crystal	symmetry	theory	remark	enthalpy of formation [eV atom⁻¹]
VWGe2Si2	P4mm	PET-OMAD-S (machine-learned potential)	-	-0.30
InGa5BN7	R3m, #160	r2SCAN	-	-0.43
NaLaBi2O6	R3, #146	BLYP	-	-1.80
Cd2SiGeN4	I-4	vdW-DF3-opt1	-	-0.41
KGaTe2	I-42d, #122	HSE06	-	-0.79
TaNbWMo	F-43m, #216	PET-OMat-S (machine-learned potential)	-	-0.09
PbSnS2	R-3m, #166	WC	-	-0.58
Ag2Ga2SeSTe2	P1, #1	SevenNet-0 (machine-learned potential)	-	-0.38
Y6AlSnC2	Fm-3m, #225	r²SCAN+SOC	-	-0.72
PbHgSn2Se4	C2/m, #12	r2SCAN	-	-0.39
CaSnO2	Pmmn	r2SCAN	-	-2.21
W2MoPt	P4/mmm	PET-OMAD-S (machine-learned potential)	-	-0.03
Y2ZrScP2	Immm, #71	PET-OMAD-S (machine-learned potential)	-	-1.14
FePdAl2	P4/mmm, #123	MACE-MPA-0 (machine-learned potential)	-	-0.64
Ca4Ni3PtGa2	Cm	PET-OMat-S (machine-learned potential)	-	-0.52
Mo3B4	Immm, #71	RPA@r²SCAN	-	-0.42
BaAs	C2/m, #12	PBEsol	-	-1.05
Sr4Cl3FAt4	I-42m, #121	BEEF-vdW	-	-2.37
ScZrPSe	R3m	PET-MAD-S 1.6 (machine-learned potential)	-	-1.65
TiRh2Pd	P4/mmm, #123	PBEsol	-	-0.62
WMo2S2Se4	Cm, #8	rVV10	-	-0.68
CdAsS2Br	C2/m, #12	vdW-DF	-	-0.70
TaSi3C4	R3m, #160	optB88-vdW	doubtful: it includes the strain energy of another functional's geometry	-0.14
ZnNbCu4	F-43m	PBEsol	-	0.09